Ba2BiCu4Sn3 (P-4m2), under biaxial strain of -1% in the (100) plane / DFT-PBEsol / E_strained − E_unstrained 1.561 meV/atom / average of the two in-plane principal stresses (tension taken as positive) -1.046 GPa
NaCl-type lutetium bismuthide, uniaxially strained by -0.5% along [001] / PET-OMAD-S (machine-learned potential) / E_strained − E_unstrained 0.255 meV/atom / uniaxial tensile stress (negative in compression) -0.552 GPa
CoNi2PdSi4 (Pm), under biaxial strain of -3% in the (001) plane / GFN1-xTB (tight binding) (remark: doubtful: it relaxed to a cell whose proportions differ from the given one's by over 8%) / E_strained − E_unstrained 13.88 meV/atom / average of the two in-plane principal stresses (tension taken as positive) -5.387 GPa
ordered Zn4Al0.5Ga0.5 (C2/m), biaxially strained by -1.5% in the (001) plane, cell otherwise fixed / DFT-r2SCAN (remark: doubtful) / E_strained − E_unstrained 4.260 meV/atom
TaTi5 (P-62m), uniaxially strained by +1.2% along [0001] / EAM (force field) / E_strained − E_unstrained 1.287 meV/atom / uniaxial tensile stress (negative in compression) 2.016 GPa
ordered Hf0.5Ti0.5Cr2 (Pmma), uniaxial strain ∥ [100]: -4.5%, transverse dimensions constant / PET-OMat-S (machine-learned potential) / E_strained − E_unstrained 26.86 meV/atom / uniaxial tensile stress (negative in compression) -14.08 GPa
Br4I2K2Te (C2/m), under biaxial strain of -1% in the (010) plane / PET-MAD-S 1.6+D3(BJ) (machine-learned potential) / E_strained − E_unstrained 0.573 meV/atom / average of the two in-plane principal stresses (tension taken as positive) -0.268 GPa
Tl2SnCl6 (thallium hexachlorostannate) (Fm-3m), biaxially strained by +1.5% in the (001) plane, cell otherwise fixed / DFT-PBEsol / E_strained − E_unstrained 1.084 meV/atom / average of the two in-plane principal stresses (tension taken as positive) 0.551 GPa